Computed values

| Formula | System | Method | Remark | Result |
|---|---|---|---|---|
| an N vacancy with added H near the interface of Si3N4 on the polar faces of GaN | 1.4 Å into the amorphous Si3N4 from interface 2, the N face, (000-1), of GaN against Si3N4 | HSE06 | one site in one model; the passivant doesn't stay bonded at the defect | total spin moment in charge state +1 1 μ_B; nearest-neighbor distance of the H atom, to N, charge state +1 1.044 Å; q_IAO(H), charge state +1 0.33 e; maximum on-site spin moment from Hirshfeld partitioning, on Si, charge state +1 0.45 μ_B |
| one Ag interstitial in hydrogenated amorphous silicon carbide, a-SiC:H, at 42% H | charge state q = -1, lowest-energy site per supercell, averaged over supercells | r²SCAN | the glass is a bond-switching model | total magnetic moment 0.0 μ_B |
| interstitial H near the GeO2/Ge(111) interface | site in a-GeO2 at 1.5 Å from interface no. 1, coordinated by 1 O in the +1 state and by 1 O in the -1 state | HSE06 | one site in one model | total spin moment in charge state +1 0.00 μ_B; nearest-neighbor distance of the H atom, to O, charge state +1 1.019 Å; q_IAO(H), charge state +1 0.38 e |
| B interstitial near the SiO2/Si3N4 interface | 1.1 Å into the amorphous Si3N4 from interface 2, bonded to 1 N + 2 O at charge +3, bonded to 1 N + 1 O + 1 Si at charge -1 | HSE06 | one site in one model; its rebonding leaves an atom further out short of a bond; the defect moves or rebonds away from this site | total spin moment in charge state +2 1 μ_B; nearest-neighbor distance of the B atom, to O, charge state +2 1.355 Å; q_IAO(B), charge state +2 0.62 e; maximum on-site spin moment from Hirshfeld partitioning, on Si, charge state +2 0.54 μ_B |
| interstitial O near the SiO2/Si(110) interface | 1.7 Å into the Si from interface 1, bonded to 2 Si at charge 0, bonded to 2 Si at charge -2 | HSE06 | one site in one model; the defect moves or rebonds away from this site | total spin moment in charge state 0 0.00 μ_B; nearest-neighbor distance of the O atom, to Si, charge state 0 1.623 Å; q_IAO(O), charge state 0 -0.91 e |
| substitutional Al_Si near the interface of Si4O5N2 with an Si(001) substrate | distance to interface 2 = 1.5 Å, in a-Si4O5N2, nearest neighbors 1 × N, 3 × O | HSE06 | one site in one model | total spin moment in charge state -1 0.00 μ_B; nearest-neighbor distance of the Al atom, to O, charge state -1 1.704 Å; q_IAO(Al), charge state -1 1.31 e |
| interstitial O near the interface of Al2SiO5 on GaN(0001) | 1.3 Å into the GaN from interface 2, the N face, (000-1), of GaN against Al2SiO5, bonded to 4 Ga at charge +2, bonded to 3 Ga at charge -2 | HSE06 | one site in one model | total spin moment in charge state +1 1 μ_B; nearest-neighbor distance of the O atom, to N, charge state +1 1.351 Å; q_IAO(O), charge state +1 -0.41 e; maximum on-site spin moment from Hirshfeld partitioning, on N, charge state +1 0.64 μ_B |
| near-interface Ga dangling bond (three N neighbours) with an extra Br, SiO2 on polar-face GaN | distance from interface 1 0.7 Å, within GaN, (0001) Ga-face in contact with SiO2 | HSE06 | one site in one model; the passivant also bonds to other atoms | total spin moment in charge state +1 1 μ_B; nearest-neighbor distance of the Br atom, to Ga, charge state +1 2.589 Å; q_IAO(Br), charge state +1 0.31 e; maximum on-site spin moment from Hirshfeld partitioning, on Br, charge state +1 0.53 μ_B |
| free-standing graphene membrane with a 21.8° 5-7 tilt grain boundary and one Si atom | at the TS for diffusion through the layer | r2SCAN+rVV10 | bonds of the sheet break open | total spin magnetic moment 0.00 μ_B |
| vacancy of In beside an adatom of H in free-standing monolayer InSe | - | HSE06 | such sites, shapes and spins missed their lab check | total magnetic moment (spin only) in charge state -1 1 μ_B; minimum H–Se distance for defect charge -1 1.47 Å; H height above the top atomic layer in charge state -1 1.01 Å; H Bader charge, charge state -1 -0.07 e; total magnetic moment (spin only) in charge state -2 0.0 μ_B; minimum H–Se distance for defect charge -2 1.47 Å |
| O vacancy near the interface of nitrided SiO2 on 4H-SiC(11-20) | at a depth of 5.3 Å in amorphous SiO2 from interface 1, 2-fold coordinated by Si | HSE06 | one site in one model | total spin moment in charge state +2 0.00 μ_B; d(Si–Si), shortest across the vacancy in the +2 charge state 4.68 Å |
| oxygen vacancy near the interface of silicon (001) with Al2O3 | interface 2 between the lower (001) face of Si and amorphous Al2O3, 5.3 Å into the Al2O3, 3 Al nearest neighbours | HSE06 | one site in one model | total spin moment in charge state +2 0.00 μ_B; d(Al–Al), shortest across the vacancy in the +2 charge state 3.42 Å |